[PBEsol] TaNbCu3Al3 in P4mm, neutral Al-on-Nb antisite, 32-atom cell: average DOS within approximately ±0.4 eV of the Fermi level = 0.484 states/eV per atom
[PBEsol] WAl₅ in P6₃22: average DOS within approximately ±0.4 eV of the Fermi level = 0.197 states/eV per atom
[SevenNet-l3i5 (machine-learned potential)] CsZnCd₃PAs₂ in Fmmm: bulk modulus K = 26 GPa
[r2SCAN] MgY₂ScC in P4/mmm, neutral V_Mg, 40-atom supercell: average DOS within approximately ±0.4 eV of the Fermi level = 0.744 states/eV per atom
[LDA] rock-salt tin(II) selenide in Fm-3m, Rh_Sn, substitution level 1/27 (remark: doubtful: it includes the strain energy of another functional's geometry): substitution energy = 2.51 eV
[PBEsol] α-lithia, (311) surface, thickness t = 18.0 Å: valence band maximum below the vacuum level = 4.23 eV
[TM] Na₂GeSe₃ in P2₁/c, Br_Se (site 2 of 3), substitution level 1/24: calculated energy gap between occupied and unoccupied states = 0.461 eV
[PBEsol] NaN₃ (sodium azide) in R-3m, (10-10) surface, thickness t = 5.3 Å: calculated electronic band gap = 1.90 eV
[PBEsol] YScTe in P4/nmm, (100) surface, 8.4 Å film: work function = 3.42 eV
[LDA] W4Te3S5 in Pm (remark: doubtful: it includes the strain energy of another functional's geometry): formation energy per atom = -0.56 eV/atom
[PBEsol] HgZn₃Se₂Te₂ in R3m, As_Se (next to 1 Hg and 3 Zn), 12.5% As doping (remark: doubtful: the moment doesn't fit the electron count, so bands are partly filled on this k-mesh): total spin magnetic moment of the cell = 0.549 Bohr magnetons, maximum site-projected spin moment = 0.072 Bohr magnetons
[PET-MAD-S 1.6 (machine-learned potential)] WNbSi2P2 in P4mm: V/N = 14.6 Å^3/atom